Calculated properties

According to HSE06-D3(BJ)//r²SCAN+rVV10, the reaction Hf(NMe2)4 → Hf(NMe2)3* + NMe2* (Hf(NMe2)4 = tetrakis(dimethylamido)hafnium) at a full inhibitor layer of aniline (bound by aniline + OH* → C6H6N* + H2O; 4.2 per nm²) on Cu2O(100) slab with 5.6 bridge-bonded OH per nm² (native Cu oxide model) (cell footprint 1.43 nm²) (remark: not checked against measurements; from a constrained structure, not a true saddle) has a transition-state energy relative to the separated reactants of 5.14 eV and a transition-state energy relative to the adsorbed state of 5.89 eV.
At the DD-r²SCAN level, S on C's site in 4H-SiC (space group P63mc) (on the hexagonal site of C, net spin 1 μB at charge +1 and 0 μB at charge 0) (remark: such values missed their lab check) shows a vertical photoluminescence energy for electron capture at charge +1 of 0.14 eV, a vertical photoionisation energy for electron release from charge state 0 of 1.16 eV, a vertical transition energy for radiative hole capture, initial charge state 0 of 2.34 eV and a vertical optical transition energy for hole ionization at q = +1 of 3.36 eV.
According to r²SCAN-D4//ωB97X-D3(BJ), the gas-phase ion-pair formation e⁻ + Sb(NH2)3 → Sb(NH2)2⁺ + NH2⁻ + e⁻ (remark: not checked against measurements) has a thermochemical reaction threshold ΔE(0 K) of 8.65 eV.
At the transition-state theory on r²SCAN+rVV10 level, the reaction O-SiH(NMe2)2* + NH2 → O-SiH(NMe2)(NMeCH2)* + NH3 (hydrogen abstraction by a radical; following O-H* + SiH(NMe2)3 → O-SiH(NMe2)2* + HNMe2; the grafted Si is bonded to one O of the surface) on α-cristobalite SiO2(101) with a single-silanol surface concentration of 4.9 × 10¹⁴ cm⁻² (calculated in a cell of 1.63 square nanometers) (remark: not checked against measurements; depends by tenths of an eV on whether the radical is hydrogen-bonded; depends on whether the radical takes a hydrogen bond) shows a log10(k/s⁻¹) from the adsorbed state at 300 °C of 11.9.
According to HISS, the O-site N dopant in amorphous InGaZnO (In/Ga/Zn = 2/2/1) (mean over sites, E_F = E_CBM, vs. ½N2 and ½O2) (remark: a learned potential made the glass; not checked against measurements, and a related check on crystals missed) has a formation energy at charge +1 of 6.27 eV and a formation energy at charge -1 of 3.74 eV.
At the DD-PBE0 on HSE06 geometries level, the Ga–B complex (GaSi–BSi) in c-silicon (q = -1, S = 1/2, approximately C_3v symmetry) (remark: probably depends on the cell's size) shows a combined contribution of all boron atoms to the net spin magnetisation of 0.18 electrons, a combined contribution of all gallium atoms to the net spin magnetisation of 0.08 electrons and a combined contribution of all silicon atoms to the net spin magnetisation of 0.74 electrons.
At the r²SCAN+rVV10 level, orthorhombic antipolar HfO2 (space group No. 61, Pbca) containing lutetium on 6.25% of its cation sites and charge-balancing oxygen vacancies on 1.56% of its O sites (stress-free, Hf30Lu2O63 SQS supercell, one configuration) (remark: not checked against measurements) shows a calculated band gap (counting any defect levels) of 3.88 eV.
According to LAK on r²SCAN geometries, a Zn atom (neighbours O at 1.94, 1.98 and 2.11 Å; H at 1.63 Å; nearest metal Ga at 3.00 Å; 1.63 Å from the defect) at an O vacancy holding one H (charge -1; as H on metal; the missing O was bonded to 1 In, 1 Ga and 2 Zn; nearest metals Ga at 1.5 Å, Zn at 1.9 Å, Zn at 2.6 Å, In at 2.7 Å and Ga at 3.6 Å) in amorphous indium gallium zinc oxide with an atomic ratio of In:Ga:Zn = 1:3:2 (remark: such values missed their lab check; a learned potential made the glass; it may ionize in a larger cell; metals trap two of the electrons, and in HSE06 such forms are almost never as stable as charge +1) has a C_Q (e²qQ/h) of ⁶⁷Zn of -22.0 MHz and a quadrupolar asymmetry parameter η_Q of 0.29.